Calculated properties

Task: estimate the r2SCAN result for CaAu5Cd (I-4m2).
Answer: energy of formation -0.45 eV/atom

Task: estimate the r2SCAN result for rubidium hexachloroplumbate(IV) (Fm-3m).
Answer: energy of formation -1.56 eV/atom
Experimentally, it has a formation enthalpy of -1293 kJ/mol (single crystal, 298 K).

Q: What does r2SCAN give for Cu8Al (I4/mmm)?
A: The energy of formation is -0.09 eV/atom.

Task: estimate the r2SCAN result for Sr5Al6O14 (Cmc21).
Answer: energy of formation -3.27 eV/atom